formula  space group  system  functional  result
Mg3Ga13  Amm2  substitutional Al impurity at the Ga site (site 3 of 7), 1 in 26  MACE-MPA-0 (machine-learned potential)  substitution energy 0.1 eV
HfSi2  C2/c  Zn substituting for Si (next to 6 Hf and 2 Si), 1 in 20  HSE06 hybrid DFT  substitution energy 0.2 eV
CrSCl  Pmmn  sheet, 2 layers  HSE06 hybrid DFT  theoretical band gap 1.8 eV
CaPdBi  -  thin film exposing the (100) face, about 11 Å thick (on the ordered crystal's own axes)  HSE06 hybrid DFT  density of states within about 0.2 eV of the Fermi level 0.350 states/eV per atom
SnPS3  -  sheet  DFT (PBEsol)  electron affinity 4.1 eV
Pt4SeS3  Pm-3m  -  DFT (PBEsol)  bulk modulus 171 GPa
Ca6GaAl  I4/mmm  (100) facet, 13.1 Å film  r2SCAN meta-GGA  surface energy 0.6 J/m²
SrPb3Ti4O12  Amm2  neutral O-site vacancy (site 3 of 5), 40-atom cell  r2SCAN0  theoretical gap between filled and empty levels 2.031 eV